Crystal & System & Theory & Remark & log10(equilibrium coverage) of the molecularly adsorbed species at 250 °C, as a fraction of sites and with reactions neglected \\
\hline
clean W(110) surface & H2O adsorbed on a full inhibitor layer of C6H6 (bound by C6H6 → C6H5* + ½ H2; 2.7 per nm²), supercell area 1.48 nm², p_gas = 10 Pa & transition-state theory on rev-vdW-DF2//r²SCAN+rVV10 & r2SCAN+rVV10 missed its lab check on layers' densities and losses; includes a rearrangement of the surface & -10.1 \\
bare (100) face of TiN & Mo(CO)6 adsorbed on a full inhibitor layer of butanal (bound by butanal → C4H7O* + ½ H2; 5.6 per nm²), supercell area 1.78 nm², p_gas = 10 Pa & transition-state theory on rev-vdW-DF2//r²SCAN+rVV10 & not checked against measurements; with estimated vibrations & -9.1 \\